DFT results

Formula & Space group & Case & Theory & Remark & Result \\
\hline
reaction Ni(iPr-dad)* → Ni* + iPr-dad* on Ni(111) & - & iPr-dad: 1,4-diisopropyl-1,4-diazabutadiene & r²SCAN+rVV10//rev-vdW-DF2 & the same calculation in rev-vdW-DF2 missed its lab check & intrinsic activation energy of the surface step, from the adsorbed reactant 0.65 eV \\
CuBe & Pm-3m & antiphase boundary on (112), with a shift of 1/2[11-1] & PBEsol on r²SCAN geometries & the same calculation in r2SCAN missed its lab check & fault energy per unit area 369 mJ/m² \\
a-SiC:H (42 at.% H, Si$_{40}$C$_{44}$H$_{60}$) & - & reaction Si-CH3 + HCl → Si-Cl + CH4 of one molecule with one Si-CH3 bond, single typical site, bond length 1.89 Å, first shell of target Si: 4 C, of leaving C: 3 H and 1 Si, angles to the bond at C: 111°, 111°, 112° & r²SCAN+rVV10 & this method missed its lab check on reaction energies; the glass is a bond-switching model & G(products) − G(reactants) at 25 °C with the by-product in the gas phase and each gas at 1 bar -1.18 eV; G(products) − G(reactants) at 400 °C with the by-product in the gas phase and each gas at 1 bar -1.13 eV; G(products) − G(reactants) at 900 °C with the by-product in the gas phase and each gas at 1 bar -1.04 eV \\
reaction Rh(EtCp)(cod)* → Rh(cyclo[C(CHCH3)CHCHCHCH])(cod)* + H* on Rh(111) & - & cod: 1,5-cyclooctadiene & RPBE//rev-vdW-DF2 & the reactant is unbound in this method, so this means little & intrinsic activation energy of the surface step, from the adsorbed reactant 0.69 eV \\
PCl$_{2}$⁺ + NCO + 2e⁻ channel in electron ionization of gas-phase PCl$_{2}$(NCO) & - & - & B2GP-PLYP-D3(BJ)//ωB97X-D3(BJ) & not checked against measurements & 0 K thermochemical limit for the reaction 12.24 eV \\
gaseous Mo(O2CH)2 & - & name: bis(formato)molybdenum & ωB97M-V//ωB97X-D3(BJ) & - & ground state multiplicity M 5 \\
methylated amorphous SiO2 (a model of SiOCH), with 2.8 Si-CH3 and 1.4 OH per nm² & - & reaction Ru(C6H6)(chd) → Ru(C6H6)* + chd (with further changes of bonds; Ru(C6H6)(chd) = (benzene)(1,3-cyclohexadiene)ruthenium), 1.45 nm² cell & HSE06-D3(BJ)//r²SCAN+rVV10 & r2SCAN+rVV10 missed its lab check on barriers; a lower path may exist; one patch of a glass that a learned potential made; other bonds change too; the slab may have a lower form & barrier height measured from the adsorbed state 2.27 eV; TS energy relative to separated reactants 1.37 eV \\
clean strained Si(001)-(2×1), ε$_{∥}$ = −3.0% & - & reaction As (adatom) + Si (top layer) → As (top layer) + Si (adatom) (an adatom's exchange into the top layer), 2.22 nm² slab cell & RPBE//r²SCAN+rVV10 & not checked against measurements; a bare dimer is flat rather than buckled in some state & activation energy 0.97 eV; reverse barrier height E$_{b}$,rev 1.03 eV; overall energy barrier (largest rise from any state to a later one) 1.01 eV \\
V_O containing one H in amorphous In_1Ga_3Zn_2O_x & - & site average & r²SCAN & a learned potential made the glass; not checked against measurements; the RPA puts such levels lower in energy; some of its traps are shallow in r2SCAN, and may ionise in a larger cell & transition level ε(+1/-1) measured down from the CBM -0.57 eV; E$_{c}$ − E(+1/-1), both charge states taken after any downhill hop -0.69 eV \\
clean Mo(110) & - & reaction MoOCl4 → MoOCl3* + Cl* at a full inhibitor layer of butylphosphonic acid (bound by BuPO3H2 → PC4H10O3* + ½ H2; 5.9 per nm²), lateral cell area: 1.54 nm² & r²SCAN+rVV10 & not checked against measurements; from a constrained structure, not a true saddle & TS energy relative to separated reactants 5.08 eV \\
CsCl-type RhBe & - & - & r²SCAN & not checked against measurements & Rh s-state weight in the summed PDOS at E$_{F}$ 4 %; Rh-p fraction of the projected DOS at the Fermi energy 3 %; Rh d contribution to the projected density of states at the Fermi level 83 %; Be s-state weight in the summed PDOS at E$_{F}$ 5 %; Be-p fraction of the projected DOS at the Fermi energy 5 % \\
clean NiSi(010) (Pnma setting, b the shortest axis) & - & O atom (in OH; bonded to H, and to Si of the surface) of reacted CF3COOH (split into OH (on Si) and C2F3O (on Ni and Si)), adsorbate coverage of 0.89 per nm² & r²SCAN+rVV10 & the thin slab distorts; the surface is metastable, as it has a lower form; other products may be lower & interatomic distance between bonded O and H atoms 0.97 Å; O(adsorbate)-Si(surface) bond distance 1.64 Å; perpendicular height above the outermost heavy atom of the adsorbate-free substrate 1.6 Å \\